DFT results

Formula  Symmetry  System  Method  Average volume per atom [A^3/atom]
Ru2IrNi2Al5  P4mm  +0.75% biaxial strain in the (001) plane  MACE-MPA-0 (machine-learned potential)  13
trigonal Ga$_{6}$PN$_{5}$  P31m, No. 157  biaxially strained by +1.5% in the (0001) plane  MACE-MPA-0 (machine-learned potential)  13